Calculated properties

| crystal | space group | case | functional | remark | result |
|---|---|---|---|---|---|
| monoclinic hafnia | P2$_{1}$/c, monoclinic | hydrogen-zirconium pair (H$_\text{i}$–Zr$_\text{Hf}$), charge 0, spin 1/2, about C1 symmetry, nucleus: Hf with 7 O at 2.05 to 2.25 Å, 3.53 Å from the atom with the most spin | PBEsol on HSE06 geometries | this charge is never the stable one | net spin on the atom (in its Voronoi cell) 0.015 electrons |
| 4H-SiC | P63mc | S on C's site next to a vacancy of Si, 4H polytype, charge +1, spin 3/2, on the hexagonal site of Si and the quasi-cubic site of C, about Cs symmetry, nucleus: Si with 4 C at 1.84 to 1.89 Å, 1.84 Å from the atom with the most spin | PBEsol on HSE06 geometries | a state with opposed spins is lower; the ground state is unsure | net spin on the atom (in its Voronoi cell) 0.015 electrons |
| HZO | Pc, monoclinic | gallium-fluorine pair (Ga$_\text{Hf}$–F$_\text{O}$), polar orthorhombic phase, Hf and Zr in alternate (001) planes, charge +1, spin 1/2, on the O site with 2 Hf and 1 Zr at a mean 2.11 Å, about C1 symmetry, nucleus: Hf with 7 O at 2.01 to 2.40 Å, 2.4 Å from the atom with the most spin | hybrid DFT (HSE06) | a lower, rearranged state exists | net spin on the atom (in its Voronoi cell) -0.009 electrons; net p spin on the atom (in its PAW sphere) -0.001 electrons; net d spin on the atom (in its PAW sphere) -0.007 electrons |
| β-silicon nitride | P6$_{3}$/m, hexagonal | silicon-aluminum pair (Si$_\text{N}$–Al$_\text{Si}$), charge +1, spin 1/2, on the N site with 3 Si at a mean 1.73 Å, about C1 symmetry, nucleus: N with 2 Si at 1.68 to 1.71 Å and 1 Al at 1.79 Å, 2.67 Å from the atom with the most spin | r²SCAN on HSE06 geometries | this charge is never the stable one | net spin on the atom (in its Voronoi cell) 0.101 electrons |
| tetragonal STO | - | vacancy-magnesium pair (v$_\text{O}$–Mg$_\text{Ti}$), charge +1, spin 1/2, on the O site with 4 Sr and 2 Ti at a mean 2.49 Å, about C1 symmetry, nucleus: Sr with 12 O at 2.63 to 2.93 Å, 2.89 Å from the atom with the most spin | PBEsol on HSE06 geometries | this charge is never the stable one; some of the distortion may be the host's own | net spin on the atom (in its Voronoi cell) -0.003 electrons |
| monoclinic zirconium dioxide | P2$_{1}$/c, monoclinic | tantalum-chlorine pair (Ta$_\text{Zr}$–Cl$_\text{O}$), charge +1, spin 1/2, on the O site with 3 Zr at a mean 2.09 Å, about C1 symmetry, nucleus: Ta with 6 O at 2.03 to 2.20 Å and 1 Cl at 2.37 Å, part of the defect and with the most spin | PBEsol on HSE06 geometries | - | net spin on the atom (in its Voronoi cell) 0.489 electrons |
| gallium(III) phosphide | - | phosphorus-on-gallium antisite (P$_\text{Ga}$), charge -1, spin 1/2, about C3v symmetry, nucleus: P with 3 P at 2.29 to 2.30 Å, part of the defect and with the most spin | r²SCAN on HSE06 geometries | - | net spin on the atom (in its Voronoi cell) 0.297 electrons |
| germanium | - | nitrogen-carbon pair (N$_\text{Ge}$–C$_\text{Ge}$), at the measured lattice, charge 0, spin 1/2, about C3v symmetry, nucleus: Ge with 4 Ge at 2.44 to 2.47 Å, 3.54 Å from the atom with the most spin, mean of 3 alike | PBEsol on HSE06 geometries | - | net spin on the atom (in its Voronoi cell) 0.033 electrons |